Computed values

ordered Zr0.5Ti0.5S2 in No. 18 by GFN1-xTB (tight binding) → E − E(P4/nbm) -86.35 meV atom⁻¹
ordered Hf0.5Zr0.5O2 in No. 50 by SevenNet-0 (machine-learned potential) → E − E(P4/nbm) -16.42 meV atom⁻¹